Q: What does HSE give for B on Si's site next to Zr on Si's site in α-quartz SiO2 [P3221] (charge 0, spin 1/2, about C1 symmetry, nucleus: O with 1 B at 1.49 Å and 1 Si at 1.64 Å, 2.09 Å from the atom with the most spin)?
A: The principal ¹⁷O hyperfine value (smallest in size) is 29.8 MHz, the principal ¹⁷O hyperfine value (middle in size) is 30.2 MHz, the principal ¹⁷O hyperfine value (largest in size) is -163 MHz and the core-polarization part of the isotropic ¹⁷O hyperfine coupling is 54.0 MHz.

Q: What does HSE give for a substitutional Y impurity at the Hf site in ferroelectric orthorhombic hafnia (charge +1, spin 1, about C1 symmetry, nucleus: O with 2 Hf at 2.11 to 2.14 Å, 1 O at 2.32 Å and 1 Y at 2.37 Å, 4.39 Å from the atom with the most spin) (remark: a lower, rearranged state exists; the defect's images may have set the spin's place; the electron may be partly the host's own)?
A: The principal ¹⁷O hyperfine value (smallest in size) is 18.3 MHz, the principal ¹⁷O hyperfine value (middle in size) is 19.1 MHz, the principal ¹⁷O hyperfine value (largest in size) is -118 MHz and the core-polarization part of the isotropic ¹⁷O hyperfine coupling is 39.1 MHz.

Task: estimate the HSE result for W on Hf's site next to Y on Hf's site in HfZrO4 [Pc] (polar orthorhombic phase, Hf and Zr in alternate (001) planes, charge -1, spin 1, about C1 symmetry, nucleus: O with 1 W at 2.06 Å, 2 Zr at 2.11 to 2.22 Å and 1 Y at 2.35 Å, 2.06 Å from the atom with the most spin).
Answer: principal ¹⁷O hyperfine value (smallest in size) 0.75 MHz, principal ¹⁷O hyperfine value (middle in size) -4.40 MHz, principal ¹⁷O hyperfine value (largest in size) 6.37 MHz and core-polarization part of the isotropic ¹⁷O hyperfine coupling 1.78 MHz

Q: What does HSE give for a substitutional Pt impurity at the Sn site in rutile stannic oxide (charge +1, spin 1/2, about D2h symmetry, nucleus: O with 1 Pt at 2.00 Å and 2 Sn at 2.08 to 2.11 Å, 2.0 Å from the atom with the most spin, mean of 4 alike)?
A: The principal ¹⁷O hyperfine value (smallest in size) is 2.23 MHz, the principal ¹⁷O hyperfine value (middle in size) is 3.34 MHz, the principal ¹⁷O hyperfine value (largest in size) is -14.0 MHz and the core-polarization part of the isotropic ¹⁷O hyperfine coupling is 3.83 MHz.

Q: What does HSE give for a substitutional Ru impurity at the Al site in alpha-aluminum oxide (charge -2, spin 1/2, about C1 symmetry, nucleus: O with 3 Al at 1.75 to 1.90 Å and 1 Ru at 2.30 Å, 2.3 Å from the atom with the most spin) (remark: this charge is never the stable one)?
A: The principal ¹⁷O hyperfine value (smallest in size) is -83.5 MHz, the principal ¹⁷O hyperfine value (middle in size) is -83.6 MHz, the principal ¹⁷O hyperfine value (largest in size) is -123 MHz and the core-polarization part of the isotropic ¹⁷O hyperfine coupling is 9.40 MHz.

Q: What does HSE give for a substitutional Os impurity at the Ti site in tetragonal STO [I4/mcm, No. 140] (charge +2, spin 1, about C1 symmetry, nucleus: O with 1 Os at 1.96 Å, 1 Ti at 1.98 Å and 2 Sr at 2.74 to 2.75 Å, 1.96 Å from the atom with the most spin) (remark: some of the distortion may be the host's own)?
A: The principal ¹⁷O hyperfine value (smallest in size) is -6.42 MHz, the principal ¹⁷O hyperfine value (middle in size) is -6.62 MHz, the principal ¹⁷O hyperfine value (largest in size) is 7.31 MHz and the core-polarization part of the isotropic ¹⁷O hyperfine coupling is 6.44 MHz.

Task: estimate the HSE result for a substitutional Ge impurity at the Y site complexed with a substitutional Ca impurity at the Y site in cubic yttria (charge +2, spin 1, on the Y site with 6 O at a mean 2.28 Å and the Y site with 6 O at a mean 2.28 Å, about C1 symmetry, nucleus: O with 4 Y at 2.21 to 2.37 Å, 6.49 Å from the atom with the most spin).
Answer: principal ¹⁷O hyperfine value (smallest in size) -0.68 MHz, principal ¹⁷O hyperfine value (middle in size) -0.77 MHz, principal ¹⁷O hyperfine value (largest in size) -23.1 MHz and core-polarization part of the isotropic ¹⁷O hyperfine coupling 6.34 MHz

Task: estimate the HSE result for H at an interstitial site complexed with a substitutional Nb impurity at the Zr site in monoclinic zirconium dioxide [P21/c, No. 14] (charge -1, spin 1/2, about C1 symmetry, nucleus: O with 3 Zr at 2.09 to 2.25 Å, 1 H at 2.16 Å and 1 Nb at 2.18 Å, 2.18 Å from the atom with the most spin).
Answer: principal ¹⁷O hyperfine value (smallest in size) -1.98 MHz, principal ¹⁷O hyperfine value (middle in size) 5.71 MHz, principal ¹⁷O hyperfine value (largest in size) 7.69 MHz and core-polarization part of the isotropic ¹⁷O hyperfine coupling 0.81 MHz

Q: What does HSE give for a substitutional N impurity at the O site complexed with a substitutional Cu impurity at the Zn site in wurtzite zinc(II) oxide [P63mc, No. 186] (charge -1, spin 1/2, about C3v symmetry, nucleus: O with 3 Zn at 1.95 Å and 1 Cu at 2.04 Å, 2.04 Å from the atom with the most spin, mean of 3 alike)?
A: The principal ¹⁷O hyperfine value (smallest in size) is -5.66 MHz, the principal ¹⁷O hyperfine value (middle in size) is -6.18 MHz, the principal ¹⁷O hyperfine value (largest in size) is -20.6 MHz and the core-polarization part of the isotropic ¹⁷O hyperfine coupling is 3.47 MHz.

Task: estimate the HSE result for a substitutional P impurity at the Si site complexed with a substitutional N impurity at the O site in hafnon (hafnium orthosilicate) (charge -1, spin 1/2, about C1 symmetry, nucleus: O with 1 Si at 1.61 Å and 2 Hf at 2.17 to 2.18 Å, 2.17 Å from the atom with the most spin) (remark: this charge is never the stable one).
Answer: principal ¹⁷O hyperfine value (smallest in size) 4.92 MHz, principal ¹⁷O hyperfine value (middle in size) 9.36 MHz, principal ¹⁷O hyperfine value (largest in size) 9.80 MHz and core-polarization part of the isotropic ¹⁷O hyperfine coupling 0.12 MHz

Q: What does HSE give for a substitutional Hf impurity at the Mg site in periclase (magnesia) (charge 0, spin 1, about C2h symmetry, nucleus: O with 5 Mg at 2.03 to 2.18 Å and 1 Hf at 2.21 Å, 2.21 Å from the atom with the most spin, mean of 2 alike)?
A: The principal ¹⁷O hyperfine value (smallest in size) is -5.31 MHz, the principal ¹⁷O hyperfine value (middle in size) is -9.56 MHz, the principal ¹⁷O hyperfine value (largest in size) is -14.2 MHz and the core-polarization part of the isotropic ¹⁷O hyperfine coupling is 2.18 MHz.

Task: estimate the HSE result for Zr on Ga's site next to interstitial O in beta-Ga2O3 [C2/m] (charge 0, spin 1/2, on the Ga site with 6 O at a mean 2.00 Å, about C1 symmetry, nucleus: O with 1 Ga at 2.00 Å, 2 O at 2.05 to 2.19 Å and 1 Zr at 2.08 Å, part of the defect and with the most spin) (remark: this charge is never the stable one).
Answer: principal ¹⁷O hyperfine value (smallest in size) 69.9 MHz, principal ¹⁷O hyperfine value (middle in size) 70.8 MHz, principal ¹⁷O hyperfine value (largest in size) -251 MHz and core-polarization part of the isotropic ¹⁷O hyperfine coupling 94.3 MHz